First-principles data

h-BN [P63/mmc], B on N's site next to O on N's site, at the measured lattice, charge -1, atom: B with 4 B at 1.54 to 1.94 Å, part of the defect
functional: r2SCAN ΔSCF
remark: such values missed their lab check, which had only other elements
B 1s XPS chemical shift relative to the defect-free host: -7.49 eV
initial-state component of the boron 1s XPS chemical shift, referenced to the defect-free host: -6.69 eV
screening contribution to the B 1s binding-energy shift with respect to the pristine crystal: -0.80 eV

pristine AlN(10-10), B atom (in B2H6; bonded to 4 H, and to Al of the surface) of reacted B2H6 (rearranged), adsorbate coverage of 1.08 per nm²
functional: PBEsol ΔSCF on r2SCAN+rVV10 geometries
remark: not checked against measurements; other products may be lower
B 1s XPS chemical shift referenced to the B atom bonded to B and 4 H in the free B2H6 molecule: -2.47 eV

TiN(111) with a complete NH monolayer at the would-be N positions, B atom (in BCl2; bonded to 2 Cl, and to N of the surface) of the adsorbed product of the step N-H* + BCl3 → N-BCl2* + HCl, adsorbate coverage of 1.08 per nm²
functional: r2SCAN ΔSCF on r2SCAN+rVV10 geometries
remark: not checked against measurements; an idealized termination; the product may have lower forms
work-function-corrected B 1s binding energy shift vs. B with 3 bonded Cl neighbours in BCl3 vapour (Φ of the adsorbate-free surface added): -6.08 eV
B 1s binding-energy shift excluding final-state relaxation, with the pre-adsorption surface work function added (reference: B bonded to 3 Cl in gas-phase BCl3): -3.01 eV
final-state (FS) term of the B 1s CLS (ref. B bound to 3 Cl in BCl3 gas, adsorbate-free surface WF added): -3.07 eV